Relaxed structures from a DFT study of the etch step (*Ge)(*GeH)2Ge(NH2) + H2O(g) → (*Ge)(*GeH)Ge(NH2)(OH) + *GeH2 (H2O breaking the Ge-Ge chain bond) on Ge(110), with one H on each top Ge atom

They can include metastable forms, forms that only their symmetry keeps from distorting, and reference structures, such as a clean host or a free molecule. Many lattices were held, and may come from another functional. Learned potentials proposed many of the starting structures, and made any amorphous part.

A slab (60 Ge, 25 H and 1 N atoms), relaxed in r2SCAN+rVV10 with the first 24 atoms held:
86
Lattice="11.9997 0 0 0 11.3135 0 0 0 25" pbc="T T F"
H 2 0.518 6
H 6 0.518 6
H 10 0.518 6
H 0 3.724 6
H 4 3.724 6
H 8 3.724 6
H 2 6.175 6
H 6 6.175 6
H 10 6.175 6
H 0 9.381 6
H 4 9.381 6
H 8 9.381 6
Ge 2 1.414 7.253
Ge 6 1.414 7.253
Ge 10 1.414 7.253
Ge 0 2.828 7.253
Ge 4 2.828 7.253
Ge 8 2.828 7.253
Ge 2 7.071 7.253
Ge 6 7.071 7.253
Ge 10 7.071 7.253
Ge 0 8.485 7.253
Ge 4 8.485 7.253
Ge 8 8.485 7.253
Ge 2 -0.001 9.238
Ge 9.999 -0.001 9.237
Ge 3.998 4.244 9.239
Ge 7.998 4.242 9.239
Ge 11.998 4.242 9.239
Ge 1.998 5.658 9.237
Ge 5.999 5.658 9.239
Ge 9.998 5.657 9.238
Ge 0 9.899 9.24
Ge 4 9.898 9.24
Ge 8 9.899 9.241
Ge 6 11.312 9.236
Ge 2.002 1.41 11.236
Ge 5.999 1.408 11.234
Ge 9.998 1.41 11.236
Ge 0 2.826 11.235
Ge 4.001 2.829 11.236
Ge 7.997 2.828 11.236
Ge 2.001 7.07 11.235
Ge 6.001 7.071 11.238
Ge 10.001 7.07 11.235
Ge 0 8.489 11.24
Ge 4.001 8.49 11.243
Ge 8 8.491 11.244
Ge 2.001 0.002 13.239
Ge 9.999 0.003 13.239
Ge 0.002 4.234 13.235
Ge 4.002 4.238 13.236
Ge 8.001 4.239 13.235
Ge 2 5.652 13.229
Ge 6.001 5.655 13.235
Ge 10.004 5.651 13.228
Ge 0 9.9 13.242
Ge 4.006 9.905 13.243
Ge 7.995 9.907 13.243
Ge 6.001 0.02 13.251
Ge 2.001 1.431 15.217
Ge 9.999 1.433 15.218
Ge 6 1.451 15.25
Ge 0.001 2.816 15.222
Ge 3.994 2.828 15.228
Ge 8.005 2.83 15.228
Ge 1.998 7.071 15.212
Ge 6.003 7.079 15.218
Ge 10.008 7.07 15.21
Ge 0.002 8.463 15.215
Ge 3.996 8.459 15.211
Ge 8.009 8.458 15.209
H 2.001 0.519 16.472
H 9.997 0.52 16.472
H 0.002 3.725 16.476
H 3.976 3.741 16.478
H 8.023 3.744 16.478
H 1.999 6.165 16.469
H 6.003 6.173 16.475
H 10.007 6.165 16.467
H 3.975 9.35 16.483
H 8.03 9.346 16.482
H 0.002 9.361 16.477
N 6.005 0.509 16.854
H 5.202 11.204 16.937
H 6.838 11.25 16.96

A slab (60 Ge, 25 H and 1 N atoms), relaxed in r2SCAN+rVV10 with the first 24 atoms held:
86
Lattice="11.9997 0 0 0 11.3135 0 0 0 25" pbc="T T F"
H 2 0.518 6
H 6 0.518 6
H 10 0.518 6
H 0 3.724 6
H 4 3.724 6
H 8 3.724 6
H 2 6.175 6
H 6 6.175 6
H 10 6.175 6
H 0 9.381 6
H 4 9.381 6
H 8 9.381 6
Ge 2 1.414 7.253
Ge 6 1.414 7.253
Ge 10 1.414 7.253
Ge 0 2.828 7.253
Ge 4 2.828 7.253
Ge 8 2.828 7.253
Ge 2 7.071 7.253
Ge 6 7.071 7.253
Ge 10 7.071 7.253
Ge 0 8.485 7.253
Ge 4 8.485 7.253
Ge 8 8.485 7.253
Ge 2 0 9.238
Ge 5.999 0 9.237
Ge 9.998 0.001 9.238
Ge -0.001 4.241 9.239
Ge 3.999 4.243 9.24
Ge 7.998 4.241 9.24
Ge 1.999 5.657 9.237
Ge 5.999 5.657 9.239
Ge 9.999 5.655 9.237
Ge 3.999 9.899 9.239
Ge 8 9.9 9.241
Ge 11.998 9.901 9.239
Ge 2.002 1.411 11.236
Ge 5.997 1.412 11.236
Ge 9.997 1.409 11.239
Ge -0.001 2.825 11.236
Ge 3.999 2.834 11.24
Ge 7.997 2.829 11.239
Ge 1.997 7.072 11.232
Ge 6.003 7.073 11.235
Ge 10.001 7.07 11.232
Ge 3.999 8.487 11.238
Ge 8.003 8.49 11.243
Ge 11.998 8.491 11.237
Ge 2.001 0.001 13.237
Ge 9.998 0.001 13.241
Ge 0 4.234 13.233
Ge 3.997 4.249 13.236
Ge 7.999 4.248 13.232
Ge 1.994 5.656 13.225
Ge 5.999 5.662 13.235
Ge 10.005 5.653 13.225
Ge 0 9.899 13.239
Ge 4.001 9.9 13.237
Ge 6.005 11.309 13.232
Ge 8.004 9.891 13.253
Ge 2.007 1.434 15.212
Ge 6.019 1.425 15.207
Ge 10.003 1.428 15.22
Ge 0.003 2.813 15.217
Ge 4.009 2.82 15.211
Ge 8.01 2.823 15.212
Ge 1.995 7.073 15.209
Ge 6.01 7.084 15.219
Ge 10.003 7.066 15.208
Ge 3.997 8.455 15.206
Ge 8.014 8.464 15.234
Ge 11.998 8.461 15.211
H 2.006 0.523 16.468
H 10.002 0.524 16.477
H 0.007 3.722 16.471
H 3.996 3.722 16.474
H 8.004 3.729 16.471
H 2 6.165 16.464
H 5.993 6.17 16.471
H 10.02 6.153 16.46
H -0.001 9.361 16.473
H 3.967 9.355 16.473
H 8.032 9.357 16.493
N 6.173 0.277 16.669
H 5.38 10.958 16.749
H 6.247 0.783 17.547

A slab (60 Ge, 25 H and 1 N atoms), relaxed in r2SCAN+rVV10 with the first 24 atoms held:
86
Lattice="11.9997 0 0 0 11.3135 0 0 0 27.5" pbc="T T F"
H 2 0.518 6
H 6 0.518 6
H 10 0.518 6
H 0 3.724 6
H 4 3.724 6
H 8 3.724 6
H 2 6.175 6
H 6 6.175 6
H 10 6.175 6
H 0 9.381 6
H 4 9.381 6
H 8 9.381 6
Ge 2 1.414 7.253
Ge 6 1.414 7.253
Ge 10 1.414 7.253
Ge 0 2.828 7.253
Ge 4 2.828 7.253
Ge 8 2.828 7.253
Ge 2 7.071 7.253
Ge 6 7.071 7.253
Ge 10 7.071 7.253
Ge 0 8.485 7.253
Ge 4 8.485 7.253
Ge 8 8.485 7.253
Ge 2.003 0 9.238
Ge 10.002 0 9.237
Ge 3.996 4.243 9.236
Ge 7.997 4.243 9.236
Ge 11.998 4.244 9.236
Ge 1.998 5.658 9.238
Ge 5.997 5.656 9.237
Ge 9.997 5.656 9.237
Ge 0.003 9.902 9.236
Ge 4.002 9.899 9.237
Ge 8.003 9.901 9.236
Ge 6.002 11.311 9.234
Ge 2.003 1.409 11.236
Ge 6 1.406 11.231
Ge 10 1.409 11.235
Ge 0.001 2.825 11.229
Ge 4.003 2.827 11.231
Ge 7.998 2.825 11.23
Ge 2.001 7.071 11.233
Ge 6 7.068 11.234
Ge 10.001 7.068 11.233
Ge 0 8.488 11.231
Ge 4.002 8.488 11.236
Ge 8.001 8.487 11.234
Ge 6.001 0.017 13.247
Ge 0.002 4.232 13.23
Ge 4.001 4.237 13.23
Ge 8 4.237 13.228
Ge 10.002 5.649 13.226
Ge 1.999 5.652 13.226
Ge 6 5.656 13.232
Ge -0.001 9.894 13.235
Ge 4.006 9.903 13.236
Ge 7.994 9.901 13.234
Ge 2 11.311 13.235
Ge 9.998 11.312 13.236
Ge 2.006 1.427 15.214
Ge 9.999 1.429 15.214
Ge 6.004 1.453 15.242
Ge 0.004 2.809 15.214
Ge 3.997 2.827 15.219
Ge 8.01 2.831 15.22
Ge 1.997 7.071 15.208
Ge 6 7.081 15.216
Ge 10.003 7.07 15.208
Ge -0.001 8.461 15.21
Ge 3.994 8.46 15.206
Ge 8.007 8.459 15.205
H 2.008 0.518 16.47
H 9.993 0.52 16.471
H 0.003 3.717 16.469
H 3.979 3.732 16.466
H 8.025 3.738 16.465
H 1.999 6.166 16.465
H 6 6.175 16.472
H 10.001 6.165 16.465
H -0.001 9.361 16.47
H 3.974 9.353 16.478
H 8.027 9.351 16.475
N 6.005 0.519 16.851
H 5.202 11.217 16.938
H 6.837 11.258 16.961

A slab (60 Ge, 27 H, 1 N and 1 O atoms), relaxed in r2SCAN+rVV10 with the first 24 atoms held:
89
Lattice="11.9997 0 0 0 11.3135 0 0 0 27.5" pbc="T T F"
H 2 0.518 6
H 6 0.518 6
H 10 0.518 6
H 0 3.724 6
H 4 3.724 6
H 8 3.724 6
H 2 6.175 6
H 6 6.175 6
H 10 6.175 6
H 0 9.381 6
H 4 9.381 6
H 8 9.381 6
Ge 2 1.414 7.253
Ge 6 1.414 7.253
Ge 10 1.414 7.253
Ge 0 2.828 7.253
Ge 4 2.828 7.253
Ge 8 2.828 7.253
Ge 2 7.071 7.253
Ge 6 7.071 7.253
Ge 10 7.071 7.253
Ge 0 8.485 7.253
Ge 4 8.485 7.253
Ge 8 8.485 7.253
Ge 2.001 0 9.238
Ge 10.002 0 9.238
Ge 0 4.244 9.237
Ge 4.001 4.245 9.237
Ge 8 4.246 9.234
Ge 2 5.658 9.239
Ge 6.001 5.659 9.239
Ge 10.001 5.658 9.239
Ge 0.001 9.901 9.237
Ge 4.002 9.901 9.237
Ge 8.003 9.901 9.236
Ge 6.002 11.311 9.234
Ge 2.001 1.411 11.235
Ge 6.004 1.411 11.227
Ge 10.001 1.408 11.236
Ge 0 2.827 11.232
Ge 4.003 2.827 11.231
Ge 8.003 2.828 11.226
Ge 2 7.07 11.236
Ge 6.005 7.069 11.238
Ge 10.004 7.067 11.238
Ge 0 8.49 11.236
Ge 4.002 8.485 11.235
Ge 8.005 8.488 11.232
Ge 6.006 0.006 13.232
Ge -0.001 4.229 13.238
Ge 4.004 4.243 13.227
Ge 8.003 4.215 13.236
Ge 1.996 5.649 13.229
Ge 6.013 5.648 13.231
Ge 9.998 5.643 13.231
Ge 4.006 9.897 13.237
Ge 8.008 9.904 13.23
Ge 11.996 9.901 13.24
Ge 2.003 11.311 13.234
Ge 10.002 0.018 13.25
Ge 2 1.429 15.211
Ge 5.997 1.447 15.216
Ge 3.993 2.826 15.212
Ge 8.01 2.824 15.247
Ge 11.995 2.81 15.226
Ge 1.997 7.07 15.209
Ge 6.008 7.074 15.213
Ge 10.008 7.067 15.212
Ge 0.003 8.464 15.214
Ge 3.999 8.451 15.206
Ge 8.012 8.458 15.199
Ge 9.997 1.424 15.25
H 7.997 3.793 16.439
H 2.015 0.517 16.466
H 10.013 0.496 16.484
H 0.016 3.721 16.478
H 3.992 3.721 16.469
H 2 6.165 16.466
H 6.013 6.168 16.47
H 9.997 6.167 16.473
H 3.983 9.342 16.477
H 0.007 9.358 16.479
H 8.026 9.356 16.468
H 6.487 10.863 16.683
N 5.966 0.417 16.797
H 5.016 0.154 17.044
H 7.212 1.225 17.971
O 8.051 1.585 18.329
H 7.786 2.268 18.95

A slab (60 Ge, 27 H, 1 N and 1 O atoms), relaxed in r2SCAN+rVV10 with the first 24 atoms held:
89
Lattice="11.9997 0 0 0 11.3135 0 0 0 27.5" pbc="T T F"
H 2 0.518 6
H 6 0.518 6
H 10 0.518 6
H 0 3.724 6
H 4 3.724 6
H 8 3.724 6
H 2 6.175 6
H 6 6.175 6
H 10 6.175 6
H 0 9.381 6
H 4 9.381 6
H 8 9.381 6
Ge 2 1.414 7.253
Ge 6 1.414 7.253
Ge 10 1.414 7.253
Ge 0 2.828 7.253
Ge 4 2.828 7.253
Ge 8 2.828 7.253
Ge 2 7.071 7.253
Ge 6 7.071 7.253
Ge 10 7.071 7.253
Ge 0 8.485 7.253
Ge 4 8.485 7.253
Ge 8 8.485 7.253
Ge 2.007 0.003 9.23
Ge 6.007 0.004 9.248
Ge 10.001 -0.001 9.242
Ge 4.005 4.248 9.237
Ge 11.989 4.235 9.232
Ge 1.988 5.642 9.225
Ge 6.007 5.657 9.236
Ge 9.996 5.657 9.24
Ge 0.009 9.908 9.232
Ge 4.004 9.903 9.232
Ge 8.003 9.902 9.237
Ge 7.996 4.23 9.257
Ge 2.006 1.412 11.224
Ge 9.996 1.401 11.248
Ge 4.005 2.824 11.228
Ge 11.993 2.815 11.222
Ge 1.987 7.048 11.215
Ge 6.016 7.08 11.221
Ge 10.024 7.104 11.212
Ge 3.982 8.444 11.192
Ge 0.012 8.52 11.238
Ge 8.016 8.503 11.241
Ge 5.988 1.397 11.269
Ge 8 2.816 11.271
Ge 2.01 0.008 13.222
Ge 0.002 4.236 13.199
Ge 4.052 4.226 13.227
Ge 8.045 4.293 13.226
Ge 2.01 5.603 13.187
Ge 6.029 5.665 13.208
Ge 10.04 5.709 13.202
Ge 3.938 9.806 13.201
Ge 11.981 9.956 13.236
Ge 5.933 11.199 13.208
Ge 9.957 0.05 13.293
Ge 7.991 9.89 13.264
Ge 2.063 1.483 15.165
Ge 0.062 2.832 15.18
Ge 4.106 2.834 15.236
Ge 1.945 7 15.156
Ge 6.008 7.049 15.205
Ge 10.038 7.132 15.198
Ge 3.948 8.345 15.169
Ge 0.031 8.504 15.18
Ge 7.998 8.453 15.233
Ge 10.024 1.511 15.27
Ge 5.638 0.92 15.399
Ge 8.453 3.353 15.431
O 7.345 0.715 15.963
H 9.264 4.463 16.122
H 7.171 3.24 16.262
H 1.988 0.58 16.429
H 0.111 3.757 16.424
H 1.908 6.109 16.422
H 6.001 6.119 16.445
H 10.072 0.645 16.55
H 4.065 3.713 16.502
H 10.123 6.281 16.485
H 3.826 9.157 16.475
H 7.986 9.334 16.505
H 0.095 9.368 16.465
H 3.895 0.038 16.911
N 4.905 0.106 16.879
H 7.373 0.832 16.922
H 5.298 10.503 17.06

A slab (60 Ge, 27 H, 1 N and 1 O atoms), relaxed in r2SCAN+rVV10 with the first 24 atoms held:
89
Lattice="11.9997 0 0 0 11.3135 0 0 0 27.5" pbc="T T F"
H 2 0.518 6
H 6 0.518 6
H 10 0.518 6
H 0 3.724 6
H 4 3.724 6
H 8 3.724 6
H 2 6.175 6
H 6 6.175 6
H 10 6.175 6
H 0 9.381 6
H 4 9.381 6
H 8 9.381 6
Ge 2 1.414 7.253
Ge 6 1.414 7.253
Ge 10 1.414 7.253
Ge 0 2.828 7.253
Ge 4 2.828 7.253
Ge 8 2.828 7.253
Ge 2 7.071 7.253
Ge 6 7.071 7.253
Ge 10 7.071 7.253
Ge 0 8.485 7.253
Ge 4 8.485 7.253
Ge 8 8.485 7.253
Ge 1.999 0 9.238
Ge 9.999 -0.001 9.237
Ge 3.997 4.245 9.236
Ge 7.996 4.244 9.235
Ge 11.997 4.244 9.237
Ge 1.997 5.659 9.239
Ge 5.997 5.657 9.239
Ge 9.997 5.657 9.238
Ge 0 9.901 9.236
Ge 3.998 9.9 9.236
Ge 8 9.901 9.237
Ge 5.999 11.31 9.234
Ge 2.001 1.409 11.236
Ge 5.999 1.407 11.23
Ge 9.997 1.408 11.235
Ge 3.999 2.828 11.23
Ge 7.997 2.826 11.227
Ge 11.998 2.824 11.23
Ge 1.998 7.071 11.236
Ge 5.998 7.069 11.236
Ge 9.998 7.069 11.235
Ge 3.999 8.489 11.234
Ge 7.998 8.489 11.235
Ge 11.998 8.487 11.232
Ge 6.002 0.013 13.244
Ge 10 0 13.239
Ge 3.999 4.237 13.229
Ge 7.999 4.232 13.226
Ge 11.998 4.232 13.231
Ge 1.997 5.65 13.228
Ge 9.999 5.648 13.226
Ge 6.001 5.653 13.232
Ge 0 9.896 13.236
Ge 4.006 9.899 13.238
Ge 7.997 9.899 13.239
Ge 2.003 11.311 13.238
Ge 2.008 1.43 15.213
Ge 9.998 1.43 15.216
Ge 6.005 1.468 15.22
Ge 0.003 2.811 15.218
Ge 3.994 2.836 15.225
Ge 8.015 2.839 15.225
Ge 1.996 7.069 15.211
Ge 6.001 7.068 15.223
Ge 10.006 7.065 15.211
Ge 0 8.461 15.211
Ge 3.998 8.451 15.205
Ge 8.005 8.451 15.207
H 2.009 0.521 16.47
H 9.995 0.519 16.472
H 0.004 3.719 16.472
H 3.983 3.739 16.469
H 8.028 3.749 16.462
H 2.001 6.165 16.469
H 6.001 6.161 16.477
H 10.005 6.161 16.468
H 3.98 9.347 16.476
H 8.026 9.344 16.479
H -0.001 9.361 16.473
N 6.011 0.486 16.83
H 5.195 11.195 16.892
H 6.826 11.193 16.885
H 6.078 1.952 18.055
O 6.145 2.862 18.413
H 6.069 2.767 19.366

A slab (60 Ge, 27 H, 1 N and 1 O atoms), relaxed in r2SCAN+rVV10 with the first 24 atoms held:
89
Lattice="11.9997 0 0 0 11.3135 0 0 0 27.5" pbc="T T F"
H 2 0.518 6
H 6 0.518 6
H 10 0.518 6
H 0 3.724 6
H 4 3.724 6
H 8 3.724 6
H 2 6.175 6
H 6 6.175 6
H 10 6.175 6
H 0 9.381 6
H 4 9.381 6
H 8 9.381 6
Ge 2 1.414 7.253
Ge 6 1.414 7.253
Ge 10 1.414 7.253
Ge 0 2.828 7.253
Ge 4 2.828 7.253
Ge 8 2.828 7.253
Ge 2 7.071 7.253
Ge 6 7.071 7.253
Ge 10 7.071 7.253
Ge 0 8.485 7.253
Ge 4 8.485 7.253
Ge 8 8.485 7.253
Ge 2 0.001 9.238
Ge 9.999 0 9.238
Ge 3.997 4.245 9.235
Ge 7.996 4.242 9.236
Ge 11.996 4.243 9.237
Ge 1.997 5.658 9.238
Ge 5.997 5.658 9.238
Ge 9.996 5.656 9.238
Ge -0.001 9.902 9.236
Ge 3.999 9.902 9.236
Ge 8.001 9.901 9.238
Ge 6 11.312 9.237
Ge 2.002 1.41 11.236
Ge 5.999 1.409 11.236
Ge 9.999 1.406 11.238
Ge -0.001 2.824 11.23
Ge 4 2.83 11.23
Ge 7.998 2.825 11.229
Ge 1.996 7.072 11.233
Ge 6.002 7.073 11.234
Ge 10 7.068 11.233
Ge 3.999 8.487 11.231
Ge 8.003 8.49 11.238
Ge 11.998 8.489 11.231
Ge 2.002 0 13.238
Ge 6.008 -0.001 13.24
Ge 0 4.232 13.23
Ge 3.999 4.247 13.221
Ge 8.001 4.241 13.223
Ge 1.994 5.654 13.226
Ge 6.001 5.658 13.231
Ge 10.004 5.652 13.228
Ge 0.001 9.896 13.236
Ge 4.003 9.897 13.234
Ge 8.003 9.889 13.249
Ge 9.999 11.312 13.242
Ge 2.007 1.431 15.215
Ge 6.021 1.413 15.233
Ge 10.005 1.425 15.223
Ge 0.004 2.813 15.216
Ge 4.01 2.812 15.191
Ge 8.011 2.817 15.201
Ge 1.995 7.069 15.209
Ge 6.011 7.081 15.214
Ge 10.004 7.069 15.21
Ge 0 8.462 15.212
Ge 3.996 8.45 15.203
Ge 8.014 8.466 15.234
H 3.966 3.741 16.435
H 8.041 3.751 16.436
H 2.014 0.525 16.473
H 10 0.524 16.481
H 0.008 3.724 16.469
H 2 6.163 16.466
H 5.995 6.165 16.468
H 10.021 6.157 16.464
H 3.971 9.348 16.471
H 0.004 9.362 16.473
H 8.022 9.362 16.49
N 6.178 0.286 16.697
H 5.454 10.886 16.715
H 6.106 0.835 17.553
H 5.298 3.347 17.986
H 6.794 3.37 18.254
O 5.999 2.855 18.431

A slab (60 Ge, 27 H, 1 N and 1 O atoms), relaxed in r2SCAN+rVV10 with the first 24 atoms held:
89
Lattice="11.9997 0 0 0 11.3135 0 0 0 27.5" pbc="T T F"
H 2 0.518 6
H 6 0.518 6
H 10 0.518 6
H 0 3.724 6
H 4 3.724 6
H 8 3.724 6
H 2 6.175 6
H 6 6.175 6
H 10 6.175 6
H 0 9.381 6
H 4 9.381 6
H 8 9.381 6
Ge 2 1.414 7.253
Ge 6 1.414 7.253
Ge 10 1.414 7.253
Ge 0 2.828 7.253
Ge 4 2.828 7.253
Ge 8 2.828 7.253
Ge 2 7.071 7.253
Ge 6 7.071 7.253
Ge 10 7.071 7.253
Ge 0 8.485 7.253
Ge 4 8.485 7.253
Ge 8 8.485 7.253
Ge 2 0 9.237
Ge 10 0 9.238
Ge 3.998 4.244 9.235
Ge 7.998 4.244 9.236
Ge 11.997 4.244 9.237
Ge 1.998 5.657 9.238
Ge 5.998 5.657 9.239
Ge 9.998 5.658 9.239
Ge 0.001 9.901 9.236
Ge 4 9.9 9.236
Ge 8.001 9.9 9.237
Ge 6 11.311 9.234
Ge 2 1.408 11.235
Ge 5.999 1.408 11.229
Ge 9.998 1.409 11.235
Ge -0.001 2.825 11.231
Ge 4 2.827 11.228
Ge 7.998 2.827 11.229
Ge 1.998 7.068 11.235
Ge 6 7.068 11.236
Ge 10 7.069 11.237
Ge -0.001 8.488 11.232
Ge 3.999 8.486 11.234
Ge 7.999 8.488 11.236
Ge 2 -0.001 13.237
Ge 5.999 0.011 13.242
Ge 0 4.231 13.233
Ge 3.999 4.232 13.228
Ge 7.999 4.236 13.228
Ge 1.999 5.648 13.228
Ge 10.001 5.648 13.23
Ge 5.998 5.652 13.231
Ge 0 9.894 13.236
Ge 4.002 9.898 13.235
Ge 7.996 9.899 13.239
Ge 9.999 11.312 13.237
Ge 2.006 1.428 15.214
Ge 9.996 1.431 15.212
Ge 5.999 1.467 15.219
Ge 0.003 2.809 15.219
Ge 3.989 2.837 15.226
Ge 8.009 2.835 15.223
Ge 1.995 7.067 15.211
Ge 5.998 7.07 15.218
Ge 10.004 7.068 15.212
Ge 0 8.46 15.213
Ge 3.994 8.453 15.205
Ge 8.003 8.451 15.207
H 2.008 0.514 16.466
H 9.99 0.519 16.467
H 0.001 3.718 16.473
H 3.98 3.745 16.465
H 8.02 3.744 16.465
H 2 6.164 16.469
H 5.998 6.159 16.468
H 10.002 6.166 16.473
H 8.019 9.346 16.477
H 0.002 9.362 16.472
H 3.978 9.351 16.474
N 6.005 0.491 16.831
H 5.202 11.182 16.893
H 6.834 11.219 16.905
H 5.9 1.942 18.078
O 5.793 2.835 18.467
H 6.084 2.752 19.378

A slab (60 Ge, 27 H, 1 N and 1 O atoms), relaxed in r2SCAN+rVV10 with the first 24 atoms held:
89
Lattice="11.9997 0 0 0 11.3135 0 0 0 27.5" pbc="T T F"
H 2 0.518 6
H 6 0.518 6
H 10 0.518 6
H 0 3.724 6
H 4 3.724 6
H 8 3.724 6
H 2 6.175 6
H 6 6.175 6
H 10 6.175 6
H 0 9.381 6
H 4 9.381 6
H 8 9.381 6
Ge 2 1.414 7.253
Ge 6 1.414 7.253
Ge 10 1.414 7.253
Ge 0 2.828 7.253
Ge 4 2.828 7.253
Ge 8 2.828 7.253
Ge 2 7.071 7.253
Ge 6 7.071 7.253
Ge 10 7.071 7.253
Ge 0 8.485 7.253
Ge 4 8.485 7.253
Ge 8 8.485 7.253
Ge 2 -0.001 9.238
Ge 10 0.001 9.237
Ge 0 4.245 9.236
Ge 3.999 4.246 9.235
Ge 7.999 4.245 9.236
Ge 1.999 5.659 9.238
Ge 6 5.657 9.238
Ge 9.999 5.658 9.239
Ge -0.001 9.901 9.236
Ge 4 9.899 9.238
Ge 8.002 9.9 9.236
Ge 6.001 11.31 9.234
Ge 2.001 1.412 11.234
Ge 6.004 1.412 11.226
Ge 10.001 1.409 11.234
Ge 0 2.828 11.23
Ge 4.003 2.828 11.228
Ge 8.003 2.829 11.232
Ge 1.998 7.07 11.234
Ge 6.004 7.067 11.238
Ge 10 7.064 11.239
Ge 4.002 8.485 11.237
Ge 8.003 8.487 11.234
Ge 11.998 8.487 11.233
Ge 6.001 0.008 13.231
Ge 10.003 0.011 13.241
Ge 4.002 4.247 13.222
Ge 8.003 4.216 13.246
Ge 11.998 4.228 13.237
Ge 1.994 5.65 13.226
Ge 6.012 5.649 13.234
Ge 9.998 5.645 13.235
Ge -0.001 9.898 13.233
Ge 4.004 9.899 13.237
Ge 8.004 9.905 13.231
Ge 2.002 11.312 13.232
Ge 2 1.428 15.21
Ge 5.99 1.449 15.213
Ge 10.001 1.409 15.24
Ge 3.988 2.832 15.206
Ge 8.014 2.81 15.248
Ge 11.993 2.805 15.221
Ge 1.998 7.069 15.208
Ge 6.008 7.08 15.212
Ge 10.011 7.076 15.212
Ge 0.007 8.467 15.21
Ge 3.998 8.453 15.205
Ge 8.013 8.464 15.202
H 2.019 0.519 16.468
H 10.025 0.48 16.47
H 0.007 3.716 16.473
H 3.98 3.733 16.459
H 8.009 3.74 16.473
H 1.998 6.166 16.467
H 6.008 6.182 16.474
H 10.006 6.179 16.475
H 3.982 9.34 16.478
H 0.009 9.365 16.472
H 8.022 9.365 16.469
H 6.355 10.803 16.632
N 5.928 0.401 16.783
H 4.966 0.228 17.063
H 7.255 1.028 17.957
O 8.12 1.308 18.327
H 8.007 1.283 19.281

A slab (60 Ge, 27 H, 1 N and 1 O atoms), relaxed in r2SCAN+rVV10 with the first 24 atoms held:
89
Lattice="11.9997 0 0 0 11.3135 0 0 0 27.5" pbc="T T F"
H 2 0.518 6
H 6 0.518 6
H 10 0.518 6
H 0 3.724 6
H 4 3.724 6
H 8 3.724 6
H 2 6.175 6
H 6 6.175 6
H 10 6.175 6
H 0 9.381 6
H 4 9.381 6
H 8 9.381 6
Ge 2 1.414 7.253
Ge 6 1.414 7.253
Ge 10 1.414 7.253
Ge 0 2.828 7.253
Ge 4 2.828 7.253
Ge 8 2.828 7.253
Ge 2 7.071 7.253
Ge 6 7.071 7.253
Ge 10 7.071 7.253
Ge 0 8.485 7.253
Ge 4 8.485 7.253
Ge 8 8.485 7.253
Ge 2.005 0.002 9.23
Ge 4 4.249 9.237
Ge 11.987 4.233 9.232
Ge 1.983 5.644 9.226
Ge 6.003 5.659 9.237
Ge 9.994 5.656 9.239
Ge 0.007 9.907 9.231
Ge 4.003 9.903 9.233
Ge 8 9.904 9.236
Ge 9.999 11.311 9.24
Ge 6.004 0.005 9.252
Ge 7.992 4.232 9.255
Ge 2.003 1.408 11.226
Ge 9.991 1.398 11.246
Ge 4.001 2.822 11.229
Ge 11.989 2.811 11.219
Ge 1.986 7.05 11.217
Ge 6.008 7.083 11.222
Ge 10.017 7.109 11.207
Ge 0.009 8.52 11.237
Ge 3.978 8.453 11.2
Ge 8.007 8.506 11.24
Ge 5.984 1.394 11.28
Ge 7.996 2.813 11.265
Ge 2.003 0.009 13.23
Ge 4.046 4.221 13.231
Ge 11.991 4.24 13.189
Ge 8.042 4.293 13.214
Ge 2.006 5.6 13.187
Ge 6.026 5.66 13.202
Ge 10.032 5.713 13.192
Ge 3.935 9.809 13.216
Ge 11.977 9.953 13.238
Ge 5.927 11.211 13.24
Ge 9.948 0.046 13.291
Ge 7.982 9.889 13.268
Ge 2.031 1.495 15.168
Ge 0.027 2.842 15.172
Ge 1.95 6.994 15.159
Ge 6.015 7.038 15.202
Ge 10.04 7.124 15.195
Ge 3.956 8.335 15.177
Ge 8.001 8.448 15.233
Ge 0.034 8.496 15.178
Ge 9.996 1.51 15.267
Ge 4.079 2.841 15.252
Ge 5.604 0.923 15.446
Ge 8.412 3.344 15.418
O 7.299 0.71 16.043
H 9.203 4.448 16.139
H 7.107 3.231 16.214
H 1.947 0.59 16.431
H 0.079 3.773 16.41
H 1.904 6.102 16.425
H 6.013 6.108 16.442
H 10.053 0.641 16.544
H 4.031 3.735 16.506
H 10.125 6.263 16.474
H 3.844 9.141 16.487
H 7.99 9.326 16.505
H 0.091 9.361 16.463
H 3.834 0.049 16.936
N 4.844 0.126 16.921
H 7.311 0.829 17.003
H 5.242 10.53 17.128
